Calculated properties

## GaCl3/(2×2)-O/Ir(111) with a quarter monolayer of fcc-site O, coverage 0.98 per nm², intact
rev-vdW-DF2 results
remark: at best metastable, as a reacted form is lower in r2SCAN+rVV10
shortest bond from adsorbate Cl to surface Ir: 2.45 Å